DFT results

DFT-r2SCAN predicts that a P-on-N substitution in AlN (uncharged) has a P–Al distance to the 3 nearest Al neighbors of 2.17 angstrom, a P–Al stretching force constant for the 3 nearest Al neighbors of 13.9 eV/Å², a P–Al distance (4th nearest Al atom) of 2.21 angstrom and a bond-stretching force constant k between P and its 4th closest Al atom of 11.6 eV/Å².